Q: What does r²SCAN give for CaMgN$_{2}$Rh$_{2}$ (space group Fmmm)?
A: The density of states within about 0.4 eV of the Fermi level is 0.390 states/eV per atom, the highest zone-centre vibration of the computed cell is 875.9 cm⁻¹ and the energy of mixing from CaRhN and MgRhN in the P42/mmc structure is 12.31 meV/atom.

Q: What does r²SCAN give for Ge$_{4}$Pb$_{3}$ (space group R$\bar{3}$m)?
A: The density of states within about 0.4 eV of the Fermi level is 0.154 states/eV per atom.

Q: What does HISS+SOC give for NiPtSr (space group Imma)?
A: The density of states within about 0.4 eV of the Fermi level is 0.391 states/eV per atom.

Q: What does r²SCAN give for Ga$_{5}$Nb$_{2}$Pd (space group C222)?
A: The density of states within about 0.4 eV of the Fermi level is 0.478 states/eV per atom, the highest zone-centre vibration of the computed cell is 274.6 cm⁻¹ and the energy of mixing from NbPd3 and NbGa3 in the I4/mmm structure is 15.26 meV/atom.

Q: What does HSE06 give for NbV$_{2}$ (space group I4$_{1}$/amd)?
A: The density of states within about 0.4 eV of the Fermi level is 1.057 states/eV per atom.

Task: estimate the LDA result for Al$_{2}$BGa$_{4}$Sb$_{7}$ (space group R3m).
Answer: density of states within about 0.4 eV of the Fermi level 0.060 states/eV per atom

Task: estimate the HSE06 result for Al$_{5}$Ru (space group I4/mcm).
Answer: density of states within about 0.4 eV of the Fermi level 0.362 states/eV per atom

Q: What does r2SCAN+SOC give for C$_{6}$MoTi$_{3}$Zr$_{2}$ (space group P4/mmm)?
A: The density of states within about 0.4 eV of the Fermi level is 0.315 states/eV per atom.

Task: estimate the PBEsol result for Ti2Zr3S4Se6 (space group P3m1).
Answer: density of states within about 0.4 eV of the Fermi level 0.302 states/eV per atom

Q: What does r²SCAN give for Ni$_{6}$Si$_{4}$Ta (space group P$\bar{6}$m2)?
A: The density of states within about 0.4 eV of the Fermi level is 0.446 states/eV per atom.

Task: estimate the HSE06 result for MoW (space group P2$_{1}$/m).
Answer: density of states within about 0.4 eV of the Fermi level 0.424 states/eV per atom

Task: estimate the HSE12s result for Hf$_{5}$S$_{4}$Zr$_{3}$ (space group Cm).
Answer: density of states within about 0.4 eV of the Fermi level 0.264 states/eV per atom and energy of mixing from Zr2S and Hf2S in the P-3m1 structure 0.541 meV/atom

Task: estimate the vdW-DF-cx result for BaNi$_{4}$Si$_{4}$Sr$_{3}$ (space group I4mm) (at 3 GPa).
Answer: density of states within about 0.4 eV of the Fermi level 0.706 states/eV per atom

Task: estimate the LDA result for Ga7NAs6 (space group R3m) (on the lattice of Ga7NP6).
Answer: density of states within about 0.4 eV of the Fermi level 0.052 states/eV per atom

Task: estimate the r²SCAN result for Ag$_{3}$Au$_{3}$Ca$_{2}$Ga$_{4}$ (space group Imm2).
Answer: density of states within about 0.4 eV of the Fermi level 0.318 states/eV per atom, highest zone-centre vibration of the computed cell 226.1 cm⁻¹ and energy of mixing from CaAg3Ga2 and CaAu3Ga2 in the Cmmm structure -24.63 meV/atom

Task: estimate the r²SCAN result for Fe$_{3}$V$_{4}$W (space group Im$\bar{3}$m) (remark: doubtful).
Answer: density of states within about 0.4 eV of the Fermi level 0.726 states/eV per atom, spin polarisation near the Fermi level 25.67 %, highest zone-centre vibration of the computed cell 308.4 cm⁻¹, largest spin moment on one atom 2.515 μB and energy of mixing from VW and VFe in the Pm-3m structure 23.32 meV/atom

Q: What does PBEsol give for Ag$_{2}$Br$_{4}$Fe (space group Cmmm)?
A: The density of states within about 0.4 eV of the Fermi level is 0.464 states/eV per atom, the spin polarisation near the Fermi level is -97.68 % and the largest spin moment on one atom is 3.490 μB.

Task: estimate the MS1 result for Mg2TaO3 (space group P-3m1).
Answer: density of states within about 0.4 eV of the Fermi level 0.131 states/eV per atom

Q: What does vdW-DF3-opt2 give for W2AlGaS8 (space group Cm)?
A: The density of states within about 0.4 eV of the Fermi level is 0.190 states/eV per atom and the energy of mixing from WAlS4 and WGaS4 in the C2/m structure is 0.824 meV/atom.

Q: What does rVV10 give for HfTi3S3Se5 (space group Pm)?
A: The density of states within about 0.4 eV of the Fermi level is 0.308 states/eV per atom.

Task: estimate the optB86b-vdW result for HfRu$_{6}$Sc$_{3}$Zr$_{2}$ (space group Immm).
Answer: density of states within about 0.4 eV of the Fermi level 0.525 states/eV per atom

Task: estimate the r2SCAN+SOC result for Hg$_{3}$PtSn$_{8}$ (space group Pm$\bar{3}$m) (remark: doubtful).
Answer: density of states within about 0.4 eV of the Fermi level 0.521 states/eV per atom

Q: What does OFR2 give for NiPd$_{3}$Zn$_{2}$ (space group P4/mmm)?
A: The density of states within about 0.4 eV of the Fermi level is 0.602 states/eV per atom, the spin polarisation near the Fermi level is -46.93 % and the largest spin moment on one atom is 0.725 μB.

Task: estimate the vdW-DF2 result for Au$_{4}$Ba$_{2}$CdMgZn$_{4}$ (space group C2/m) (on the lattice of Ba2MgInAu4Zn4).
Answer: density of states within about 0.4 eV of the Fermi level 0.442 states/eV per atom

Q: What does WC give for BHg$_{2}$KS$_{2}$Se$_{2}$ (space group Pmn2$_{1}$) (remark: doubtful)?
A: The density of states within about 0.4 eV of the Fermi level is 0.114 states/eV per atom.

Q: What does PBEsol give for AsAuS (space group Pnma)?
A: The density of states within about 0.4 eV of the Fermi level is 0.203 states/eV per atom, the shear modulus (Hill average) is 10.88 GPa, the Young's modulus (Hill average) is 31.03 GPa, the Poisson's ratio (Hill average) is 0.425, the longitudinal speed of sound in a polycrystal is 3.339 km/s and the transverse speed of sound in a polycrystal is 1.202 km/s.

Q: What does PBEsol give for AsB$_{5}$N$_{3}$P (space group Amm2)?
A: The density of states within about 0.4 eV of the Fermi level is 0.135 states/eV per atom and the highest zone-centre vibration of the computed cell is 1432 cm⁻¹.

Q: What does OFR2 give for MoO$_{4}$Y (space group C2/c)?
A: The density of states within about 0.4 eV of the Fermi level is 0.246 states/eV per atom, the spin polarisation near the Fermi level is 89.69 % and the largest spin moment on one atom is 0.778 μB.

Q: What does vdW-DF-cx give for Ag$_{4}$Sn (space group I4/m)?
A: The density of states within about 0.4 eV of the Fermi level is 0.288 states/eV per atom.

Q: What does WC give for HfTaGa (space group P4/nmm) (remark: doubtful)?
A: The density of states within about 0.4 eV of the Fermi level is 0.715 states/eV per atom.

Task: estimate the r²SCAN result for HfMoGe (space group Pnma) (+1% biaxial strain in the (010) plane, other dimensions held).
Answer: density of states within about 0.4 eV of the Fermi level 0.429 states/eV per atom, energy relative to the unstrained cell 4.518 meV/atom and mean in-plane stress, positive in tension 4.123 GPa

Q: What does r²SCAN give for NbO$_{4}$V (space group Cmm2) (remark: doubtful: the run may have ended in a false, metastable or unconverged electronic or spin state)?
A: The density of states within about 0.4 eV of the Fermi level is 0.367 states/eV per atom and the spin polarisation near the Fermi level is 95.70 %.